crystal	space group	system	functional	isotropic principal value of the elastic dipole (positive if it expands the crystal) (charge -1, Fermi level at the valence band top) [eV]
diamond cubic Si	Fd-3m	Sc on Si's site, in its lowest form at each charge	r2SCAN meta-GGA	8.9